Computed values

Task: estimate the PBE result for Si2GeC (P-4m2, #115) (remark: doubtful: it includes the strain energy of another functional's geometry).
Answer: formation energy referenced to the F-43m phases of SiGe and SiC 428.8 meV/atom